Relaxed structures from a DFT study of O on P's site at the perfect screw dislocation in InP (F-43m)

They can include metastable forms and reference structures, such as a clean host or a free molecule. Learned potentials proposed many of the starting structures, and made any amorphous part.

The defect in the dipole's cell (In288OP287, charge +1), relaxed in r2SCAN:
576
Lattice="22.1075 -20.4519 2.0873 21.4886 20.4519 -2.0897 0 0 16.707" pbc="T T T"
In 31.324 10.639 -1.027
P 14.398 9.729 -0.805
P 28.902 9.834 -0.803
In 14.39 7.171 -0.707
P 26.494 6.427 -0.604
P 21.649 9.805 -0.57
In 16.806 10.591 -0.639
In 24.056 10.681 -0.613
P 16.808 13.147 -0.606
In 26.463 14.11 -0.643
P 19.25 6.374 -0.544
In 21.654 7.25 -0.524
P 24.053 13.237 -0.539
In 19.211 14.022 -0.508
In 19.277 3.823 -0.382
P 19.192 16.576 -0.344
In 21.588 17.464 -0.322
In 35.033 0.229 -0.016
In 17.102 0.404 -0.044
In 42.362 0.416 0.021
In 24.164 0.453 -0.034
P 21.486 20.009 -0.024
In 6.02 0.499 0.11
P 26.759 -3.803 0.416
In 14.7 -3.076 0.414
In 31.482 0.438 0.389
P 5.916 3.038 0.417
In 29.163 -2.928 0.523
In 37.383 3.713 0.458
P 34.969 2.779 0.645
P 12.349 -4.05 0.739
In 8.325 3.851 0.68
In 12.288 -6.567 0.819
P 8.329 6.42 0.783
P 31.648 -7.191 0.86
In 32.557 7.222 0.907
P 10.751 9.784 1.014
P 32.554 9.782 1.024
In 10.746 7.216 1.129
P 9.84 -7.255 1.182
In 34.04 -6.319 1.211
P 30.132 6.438 1.219
In 13.173 10.597 1.24
P 34.018 -3.724 1.256
In 30.162 3.891 1.254
In 27.691 10.708 1.31
P 13.229 2.889 1.379
P 15.615 6.338 1.416
P 27.698 13.267 1.409
P 11.151 -0.615 1.524
In 18.023 7.202 1.528
In 25.276 7.286 1.484
P 18.02 9.759 1.465
P 25.28 9.842 1.461
In 20.427 10.632 1.52
In 15.589 13.984 1.474
P 4.945 -3.784 1.644
In 7.343 -2.876 1.565
P 27.763 3.008 1.624
In 15.624 3.779 1.581
P 22.872 6.409 1.572
P 20.421 13.188 1.578
In 22.826 14.066 1.569
In 36.455 -3.057 1.659
P 20.493 2.966 1.738
In 22.888 3.855 1.726
P 22.794 16.618 1.748
In 13.46 0.381 2.005
In 27.788 0.451 1.985
P 18.199 -0.467 2.117
P 36.338 -0.513 2.051
P 25.399 -0.414 2.069
In 20.586 0.423 2.068
In 38.747 0.385 2.112
In 2.378 0.455 2.085
P 7.236 -0.356 2.175
P 20.803 -17.489 2.403
In 23.205 -16.601 2.413
P 23.109 -3.837 2.393
In 18.282 -3.017 2.389
P 15.885 -3.896 2.528
In 25.508 -2.954 2.45
P 38.662 2.923 2.501
In 4.716 3.875 2.524
P 23.181 -14.046 2.564
In 18.321 -13.275 2.606
In 25.589 -13.176 2.646
In 20.735 -9.831 2.614
P 20.731 -7.27 2.56
In 23.139 -6.394 2.568
P 15.908 -14.166 2.713
P 18.325 -10.712 2.668
P 25.592 -10.614 2.673
P 28.011 -7.178 2.725
In 15.895 -6.451 2.666
P 30.474 -3.749 2.711
In 11.039 -3.02 2.699
In 28 -9.74 2.816
P 9.551 3.124 2.84
In 33.792 3.788 2.815
In 13.489 -9.862 2.883
P 13.491 -7.308 2.921
In 30.431 -6.327 2.908
P 33.79 6.35 2.946
In 9.483 0.588 3.092
In 31.334 10.673 3.146
In 31.301 0.629 3.24
P 35.286 -7.295 3.279
In 8.63 -6.33 3.314
P 11.982 6.347 3.269
In 28.902 7.299 3.329
In 32.88 -3.036 3.45
P 31.353 3.162 3.387
In 11.986 3.775 3.392
P 14.383 9.76 3.374
P 28.911 9.853 3.369
P 8.665 -3.757 3.517
In 14.392 7.197 3.471
In 16.8 10.597 3.541
In 26.461 14.099 3.532
P 19.24 6.359 3.635
P 26.5 6.438 3.562
P 21.646 9.797 3.608
In 24.053 10.673 3.562
P 16.798 13.154 3.576
P 24.051 13.228 3.637
P 37.704 -3.914 3.713
P 16.848 2.922 3.721
In 26.514 3.885 3.68
In 21.644 7.241 3.652
In 19.204 14.027 3.673
In 40.097 -3.025 3.847
In 3.706 -2.95 3.78
P 24.119 3.007 3.824
In 19.254 3.803 3.796
P 19.179 16.583 3.845
In 21.578 17.47 3.866
P 40.017 -0.476 4.143
P 29.063 -0.343 4.136
In 16.892 0.385 4.141
In 24.196 0.463 4.123
P 3.531 -0.416 4.166
P 21.822 -0.442 4.159
In 35.334 0.389 4.237
In 42.405 0.418 4.179
P 21.469 20.016 4.181
P 14.456 -0.487 4.253
In 5.904 0.455 4.251
P 24.422 -17.451 4.483
In 19.581 -16.645 4.514
P 19.502 -3.873 4.484
In 21.898 -2.99 4.46
In 19.525 -6.427 4.644
P 26.752 -3.783 4.584
In 14.636 -3.032 4.59
P 33.03 -0.634 4.646
P 5.941 3.017 4.597
In 37.465 3.791 4.639
P 19.555 -14.09 4.678
P 26.8 -14.021 4.74
In 21.964 -13.211 4.659
P 21.957 -10.652 4.705
In 24.368 -9.781 4.747
P 17.121 -7.302 4.738
P 24.363 -7.219 4.677
In 29.152 -2.887 4.666
In 14.721 -13.278 4.831
In 17.126 -9.857 4.769
In 26.773 -6.348 4.776
P 35.063 2.898 4.808
In 29.209 -13.172 4.927
P 14.72 -10.726 4.926
P 29.209 -10.615 4.921
P 12.196 -3.778 4.889
In 8.324 3.961 4.903
P 31.64 -7.253 5.036
In 12.235 -6.37 4.987
P 8.314 6.494 4.975
In 32.559 7.238 5.072
In 31.631 -9.815 5.152
P 10.752 9.786 5.198
P 32.554 9.794 5.194
In 10.753 7.223 5.307
P 9.836 -7.215 5.362
In 34.09 -6.576 5.389
P 34.156 -4.051 5.435
P 30.117 6.507 5.418
In 30.072 3.978 5.455
In 13.176 10.58 5.459
In 27.685 10.697 5.487
P 13.211 2.83 5.593
P 15.603 6.322 5.594
P 18.018 9.753 5.64
P 25.276 9.836 5.637
P 27.683 13.251 5.591
In 7.366 -2.922 5.719
P 22.871 6.407 5.745
In 18.015 7.193 5.706
In 25.273 7.282 5.654
In 20.426 10.63 5.697
In 15.588 13.98 5.667
In 22.831 14.069 5.745
P 4.953 -3.8 5.817
In 36.509 -3.095 5.815
P 27.71 3.058 5.805
In 15.609 3.755 5.772
P 20.424 13.189 5.753
P 20.492 2.965 5.906
In 22.885 3.855 5.889
P 22.807 16.624 5.922
In 9.456 0.552 6.047
In 27.735 0.516 6.125
P 18.2 -0.478 6.208
P 36.578 -0.549 6.214
In 20.581 0.419 6.196
P 7.115 -0.416 6.306
P 25.383 -0.409 6.254
In 38.916 0.395 6.296
In 2.374 0.453 6.305
In 13.354 0.347 6.439
In 18.272 -3.023 6.546
P 20.806 -17.489 6.577
In 23.207 -16.606 6.586
P 23.115 -3.829 6.58
In 25.517 -2.954 6.632
P 23.182 -14.051 6.74
P 20.736 -7.258 6.745
P 15.876 -3.907 6.66
P 38.693 2.924 6.679
In 4.713 3.874 6.676
In 18.348 -13.242 6.786
In 25.589 -13.18 6.824
P 25.58 -10.622 6.848
In 20.745 -9.816 6.796
In 15.896 -6.46 6.824
In 23.142 -6.387 6.75
P 30.395 -3.821 6.845
P 15.938 -14.108 6.899
P 18.336 -10.686 6.853
P 27.984 -7.212 6.894
P 33.015 -0.663 6.878
In 13.489 -9.856 7.017
In 27.993 -9.773 6.988
P 13.483 -7.302 7.017
P 9.54 2.988 6.973
In 33.822 3.803 6.959
In 30.402 -6.39 7.071
In 11.045 -3.128 7.131
P 33.774 6.358 7.117
In 31.326 10.649 7.329
In 32.823 -3.196 7.391
P 11.967 6.344 7.447
P 35.285 -7.319 7.54
In 8.609 -6.352 7.507
P 31.346 3.135 7.509
In 11.938 3.777 7.547
In 28.883 7.318 7.535
P 11.15 -0.612 7.615
In 31.012 0.675 7.565
P 14.391 9.733 7.569
P 28.898 9.861 7.56
P 8.616 -3.795 7.731
P 26.483 6.451 7.747
In 14.387 7.174 7.655
In 16.803 10.589 7.721
In 24.061 10.677 7.741
In 26.467 14.105 7.715
P 19.253 6.374 7.812
In 21.658 7.248 7.83
P 21.652 9.803 7.785
P 16.803 13.145 7.757
P 24.056 13.234 7.816
P 37.681 -3.918 7.922
P 16.885 2.934 7.902
In 26.467 3.906 7.876
In 19.207 14.022 7.851
In 40.076 -3.029 8.04
In 3.721 -2.937 7.953
P 24.088 3.004 8.003
In 19.28 3.822 7.973
P 19.184 16.576 8.021
In 21.581 17.463 8.039
In 35.205 0.354 8.178
P 21.762 -0.439 8.333
P 28.927 -0.43 8.322
In 17.104 0.406 8.311
In 24.144 0.459 8.302
P 14.773 -0.532 8.403
P 39.997 -0.487 8.399
P 3.613 -0.399 8.355
In 42.379 0.415 8.395
P 21.471 20.007 8.362
In 6.016 0.498 8.47
In 21.881 -2.986 8.637
P 24.417 -17.449 8.664
In 19.603 -16.633 8.698
P 19.48 -3.865 8.658
In 21.973 -13.209 8.836
In 19.511 -6.422 8.824
P 26.749 -3.799 8.765
In 14.703 -3.073 8.768
P 5.915 3.038 8.776
In 37.427 3.749 8.801
P 19.566 -14.082 8.856
P 26.803 -14.021 8.919
P 21.961 -10.653 8.884
In 24.37 -9.784 8.928
P 17.103 -7.289 8.919
P 24.361 -7.225 8.857
In 29.173 -2.986 8.88
In 14.71 -13.25 9.011
In 17.113 -9.848 8.95
In 26.771 -6.363 8.957
P 35.003 2.835 8.958
In 8.324 3.851 9.037
In 29.206 -13.152 9.138
P 14.693 -10.691 9.103
P 29.21 -10.597 9.11
P 12.351 -4.046 9.094
P 8.328 6.42 9.142
P 31.629 -7.232 9.214
In 12.291 -6.563 9.173
In 31.638 -9.8 9.336
In 32.56 7.222 9.265
P 10.748 9.787 9.38
P 32.552 9.781 9.378
P 9.843 -7.247 9.537
In 10.745 7.219 9.489
In 34.037 -6.411 9.569
P 34.016 -3.828 9.593
In 30.054 3.931 9.648
P 30.123 6.464 9.587
In 13.165 10.616 9.615
P 13.231 2.891 9.735
In 27.694 10.705 9.683
P 15.616 6.34 9.775
In 25.274 7.289 9.85
P 18.021 9.759 9.822
P 25.281 9.843 9.821
P 27.7 13.264 9.771
In 15.577 14.004 9.826
In 7.345 -2.877 9.921
P 11.152 -0.613 9.878
In 15.627 3.781 9.938
P 22.873 6.407 9.929
In 18.025 7.202 9.884
In 20.428 10.631 9.875
P 20.422 13.186 9.933
In 22.827 14.063 9.923
P 4.948 -3.789 10
In 36.438 -3.033 9.981
P 27.685 3.052 9.973
P 20.494 2.963 10.094
In 22.888 3.854 10.088
P 22.794 16.615 10.103
In 27.686 0.529 10.344
P 36.249 -0.498 10.366
P 25.347 -0.42 10.414
In 13.461 0.383 10.36
In 20.592 0.42 10.427
P 18.203 -0.468 10.471
P 7.238 -0.356 10.531
In 38.683 0.371 10.465
In 2.366 0.454 10.454
P 23.108 -3.836 10.75
In 18.284 -3.018 10.743
P 20.807 -17.489 10.765
In 23.209 -16.601 10.771
In 25.51 -2.961 10.813
P 23.18 -14.047 10.922
P 20.731 -7.267 10.916
In 23.138 -6.393 10.927
P 15.886 -3.896 10.883
P 38.643 2.913 10.858
In 4.715 3.878 10.882
In 18.334 -13.262 10.96
In 25.588 -13.181 11.001
P 18.329 -10.702 11.023
P 25.584 -10.621 11.029
In 20.739 -9.826 10.971
In 15.896 -6.451 11.022
P 15.918 -14.14 11.061
P 27.991 -7.193 11.08
P 30.418 -3.796 11.058
In 11.041 -3.019 11.054
In 13.489 -9.862 11.239
In 27.991 -9.752 11.17
P 9.553 3.126 11.196
In 33.809 3.756 11.17
P 13.491 -7.308 11.276
In 30.412 -6.364 11.261
P 33.779 6.321 11.296
In 9.486 0.59 11.446
In 31.335 10.661 11.507
P 11.983 6.351 11.627
P 35.266 -7.27 11.679
In 8.632 -6.332 11.673
In 32.81 -3.013 11.682
P 31.341 3.104 11.679
In 11.988 3.778 11.748
In 28.913 7.273 11.729
P 14.382 9.77 11.737
P 28.915 9.832 11.74
In 14.392 7.205 11.829
P 8.667 -3.759 11.873
P 26.498 6.442 11.931
In 16.799 10.608 11.893
In 24.053 10.671 11.921
P 16.792 13.167 11.924
In 26.461 14.098 11.889
P 19.243 6.355 11.989
In 21.646 7.238 12.01
P 21.647 9.794 11.962
P 24.052 13.226 11.991
In 19.2 14.032 12.023
P 37.667 -3.892 12.056
In 3.706 -2.952 12.134
In 31.114 0.667 12.142
P 16.853 2.918 12.075
In 26.498 3.896 12.091
In 40.066 -3.018 12.201
P 24.113 2.999 12.189
In 19.259 3.799 12.154
P 19.169 16.588 12.19
In 21.57 17.47 12.214
P 39.928 -0.474 12.526
P 3.534 -0.418 12.523
P 21.825 -0.444 12.522
P 28.876 -0.396 12.453
In 16.896 0.381 12.496
In 42.336 0.413 12.548
In 24.204 0.455 12.51
P 21.457 20.016 12.523
P 14.459 -0.489 12.607
In 35.092 0.32 12.58
In 5.906 0.456 12.606
P 24.421 -17.451 12.843
P 19.501 -3.876 12.839
In 21.898 -2.992 12.82
In 19.566 -16.653 12.871
P 26.749 -3.788 12.947
In 14.636 -3.035 12.945
P 32.865 -0.804 12.906
P 19.55 -14.096 13.033
In 21.96 -13.215 13.016
P 24.363 -7.221 13.035
In 19.521 -6.431 13.002
P 5.943 3.019 12.952
In 37.409 3.751 12.996
P 26.803 -14.017 13.096
P 21.956 -10.655 13.062
In 17.12 -9.864 13.126
In 24.367 -9.782 13.105
P 17.117 -7.308 13.094
In 26.773 -6.348 13.141
In 29.163 -2.92 13.061
In 14.713 -13.293 13.189
P 12.196 -3.782 13.244
P 35.007 2.849 13.185
In 29.211 -13.161 13.284
P 14.713 -10.74 13.281
P 29.214 -10.602 13.276
In 12.234 -6.375 13.344
In 8.325 3.967 13.257
P 8.317 6.502 13.33
P 31.645 -7.221 13.397
In 32.56 7.199 13.443
In 31.633 -9.786 13.514
P 32.551 9.763 13.55
P 10.753 9.802 13.553
P 9.836 -7.225 13.719
In 10.754 7.237 13.661
In 34.073 -6.456 13.78
P 34.079 -3.916 13.8
P 30.142 6.392 13.787
In 13.17 10.617 13.812
In 27.685 10.693 13.846
P 13.212 2.828 13.945
In 30.127 3.835 13.913
P 15.607 6.318 13.942
P 27.682 13.248 13.947
In 25.273 7.279 14.027
P 18.018 9.755 13.988
P 25.275 9.833 13.996
In 20.426 10.632 14.048
In 15.587 14 14.017
In 7.367 -2.922 14.072
In 15.611 3.752 14.123
P 22.871 6.403 14.103
In 18.015 7.195 14.056
P 20.424 13.191 14.1
In 22.831 14.07 14.095
P 4.955 -3.801 14.17
In 36.465 -3.076 14.165
P 27.72 3.022 14.176
P 20.497 2.962 14.266
In 22.892 3.85 14.262
P 22.807 16.625 14.267
In 9.46 0.552 14.398
P 18.204 -0.482 14.565
P 36.369 -0.542 14.608
P 25.41 -0.406 14.633
In 20.587 0.416 14.559
In 27.796 0.49 14.587
P 7.121 -0.416 14.657
In 38.748 0.368 14.676
In 2.364 0.456 14.651
In 13.354 0.345 14.792
P 20.789 -17.491 14.936
In 23.195 -16.607 14.941
P 23.116 -3.833 14.938
In 18.269 -3.026 14.901
P 15.874 -3.913 15.014
In 25.516 -2.949 14.996
P 38.651 2.908 15.039
In 4.712 3.879 15.028
P 23.184 -14.048 15.095
In 18.329 -13.26 15.14
P 20.733 -7.265 15.1
In 23.14 -6.39 15.107
In 25.594 -13.166 15.178
P 18.328 -10.7 15.208
P 25.6 -10.604 15.203
In 20.738 -9.824 15.151
P 28.037 -7.159 15.25
In 15.891 -6.468 15.18
P 30.496 -3.68 15.224
P 15.919 -14.139 15.255
In 28.015 -9.73 15.341
P 9.541 2.988 15.324
In 13.484 -9.873 15.375
P 13.479 -7.316 15.372
In 30.461 -6.273 15.428
In 33.748 3.749 15.369
In 11.044 -3.13 15.485
P 33.773 6.317 15.486
In 32.9 -2.735 15.747
P 11.969 6.343 15.795
P 35.278 -7.276 15.899
In 8.608 -6.356 15.861
P 31.396 2.826 15.908
In 11.938 3.777 15.898
In 28.898 7.284 15.878
P 11.15 -0.614 15.968
P 8.616 -3.798 16.085
P 37.67 -3.9 16.266
In 3.721 -2.934 16.301
P 16.884 2.932 16.254
In 26.507 3.876 16.27
In 40.068 -3.028 16.39
O 33.134 -0.704 16.391
P 24.109 2.999 16.366
P 39.976 -0.484 16.722
P 3.618 -0.396 16.695
P 21.775 -0.438 16.696
P 29.075 -0.413 16.661
P 14.771 -0.535 16.756
P 24.415 -17.447 17.014
P 19.478 -3.868 17.012
In 21.878 -2.986 16.991
In 19.567 -16.65 17.053
P 19.553 -14.096 17.209
In 21.962 -13.217 17.188
P 21.96 -10.659 17.236
P 24.37 -7.226 17.209
In 19.507 -6.425 17.177
P 26.807 -14.013 17.271
In 17.106 -9.858 17.304
In 24.37 -9.785 17.279
P 17.099 -7.297 17.273
In 26.781 -6.36 17.306
In 14.7 -13.275 17.371
In 29.209 -13.137 17.489
P 14.689 -10.71 17.459
P 29.221 -10.579 17.462
In 31.646 -9.766 17.686
